Calculations on WMoGe$_{2}$Si$_{2}$ (110) (P4/mmm) (film thickness 9.2 Å) with r²SCAN+SOC yield a work function φ of 4.31 eV.